| Formula | Case | Theory | Remark | E_seg,min (from a bulk Cu substitutional site, negative if bound) [eV] |
|---|---|---|---|---|
| As at the Σ3 symmetric tilt boundary with (111) boundary plane and [11̄0] tilt axis in fcc Cu | Γ = 1/0.66 atoms/nm² | r²SCAN | this method missed its lab check | -0.02 |